formula & space group & method & result & observed \\
\hline
Cs2NaNiF6 & C2/m & r2SCAN+U & density 4.62 g/cm3; energy above the lowest-energy combination of other phases -6 meV/atom & - \\
Ba$_2$Cd(CN)$_6$ & C2, #5 & r2SCAN meta-GGA & density 2.83 g/cm3; energy above the lowest-energy combination of other phases 326 meV/atom; E$_{coh}$ 5.49 eV/atom & - \\
NaSn$_2$P$_2$ & R$\bar{3}$m, #166 & r2SCAN meta-GGA & density 4.45 g/cm3; energy above the lowest-energy combination of other phases -15 meV/atom; E$_{coh}$ 3.16 eV/atom; density of states at the Fermi level 0.27 per eV per atom & - \\
Ru2FeSi & Fm-3m & r2SCAN+rVV10 & density 9.45 g/cm3; energy above the lowest-energy combination of other phases -125 meV/atom; E$_{coh}$ 6.24 eV/atom; density of states at the Fermi level 0.51 per eV per atom & - \\
BaC$_4$ & Cmcm, #63 & r2SCAN meta-GGA & density 4.09 g/cm3; energy above the lowest-energy combination of other phases 231 meV/atom; E$_{coh}$ 6.40 eV/atom; density of states at the Fermi level 0.18 per eV per atom & - \\
CsTiF$_4$ & P4/mmm, #123 & r2SCAN meta-GGA & density 4.03 g/cm3; energy above the lowest-energy combination of other phases 10 meV/atom; E$_{coh}$ 5.00 eV/atom & - \\
Sr$_2$AcOsO$_6$ & P2$_1$/c, #14 & r2SCAN meta-GGA & density 7.47 g/cm3; energy above the lowest-energy combination of other phases 51 meV/atom; E$_{coh}$ 5.83 eV/atom & - \\
NaLaFeO$_4$ & P4/nmm, #129 & r2SCAN+U & density 5.19 g/cm3; density of states at the Fermi level 0.254 per eV per atom & - \\
cubic perovskite KNbO$_3$ & - & DFT (PBE) & density 4.58 g/cm3; energy above the lowest-energy combination of other phases 14 meV/atom; E$_{coh}$ 5.96 eV/atom & density = 4.634 g/cm³ (cubic perovskite, calculated from crystal structure) \\
LiScGe & P63mc & r2SCAN meta-GGA & density 4.03 g/cm3; energy above the lowest-energy combination of other phases 30 meV/atom; E$_{coh}$ 3.87 eV/atom; density of states at the Fermi level 0.19 per eV per atom & - \\
Tl2SrTe2 & R-3m & r2SCAN+rVV10 & density 6.93 g/cm3; E$_{coh}$ 3.33 eV/atom & - \\
Li2Cu2TeO6 & C2/m & r2SCAN meta-GGA & density 5.14 g/cm3; energy above the lowest-energy combination of other phases 16 meV/atom; E$_{coh}$ 4.08 eV/atom & - \\
K2NiF5 & Pbam & r2SCAN+U & density 3.29 g/cm3; energy above the lowest-energy combination of other phases 34 meV/atom & - \\
ThFeCo$_4$ & P$\bar{6}$m2, #187 & r2SCAN meta-GGA & density 10.04 g/cm3; energy above the lowest-energy combination of other phases 90 meV/atom; E$_{coh}$ 4.97 eV/atom; density of states at the Fermi level 1.39 per eV per atom & - \\
CuMn2InTe4 & I-42m & r2SCAN meta-GGA & density 5.39 g/cm3; E$_{coh}$ 3.20 eV/atom & - \\
Mn$_2$Ni$_4$InSn & P4/mmm, #123 & r2SCAN meta-GGA & density 8.79 g/cm3; energy above the lowest-energy combination of other phases 29 meV/atom; E$_{coh}$ 4.07 eV/atom; density of states at the Fermi level 0.62 per eV per atom & - \\